Computed values

SrIn2O4 (space group Pnma) (-0.8% biaxial strain in the (001) plane) was studied in PBEsol (remark: without LO-TO splitting), where its highest zone-center phonon frequency equals 586 cm⁻¹.
orthorhombic ZnCd₃SeTe₃ (space group Pmm2) was studied in r²SCAN, where its volume equals 31.9 Å³ per atom.